Computed values

Strontium incorporated on the sodium sublattice in NaBC in #194 (Sr doping level: 7.14%) was studied in SOGGA11-X, where its calculated largest Eg near the Fermi energy equals 2.159 eV and its calculated E_gap (HOMO-LUMO) equals 0.000 eV. Gold incorporated on the zinc sublattice (site 4 of 4) in Zn4STe3 in #156 (substitution level 1/16) was studied in HSE (remark: doubtful), where its calculated largest Eg near the Fermi energy equals 0.913 eV, its total spin moment per cell equals 0.000 μ_B and its highest spin magnetic moment among all atomic sites equals 0.000 μ_B. Within HSE, Mg3Cd2Zn3O8 in Pm is found to have a calculated largest Eg near the Fermi energy of 2.254 eV and a calculated E_gap (HOMO-LUMO) of 2.254 eV. HgCd3Mg2S6 in #8 was studied in optB86b-vdW, where its calculated largest Eg near the Fermi energy equals 1.213 eV and its calculated E_gap (HOMO-LUMO) equals 1.213 eV.